Simulation summary

Crystal & Space group & Functional & Remark & ε$_s$ \\
\hline
orthorhombic ordered Hf$_{0.25}$Zr$_{0.5}$Ti$_{0.25}$O$_2$ & No. 65 & DFT (PBE) & doubtful & 120.6 \\
tetragonal Ba$_2$AlTaO$_6$ & No. 123 & DFT (PBE) & - & 49.2 \\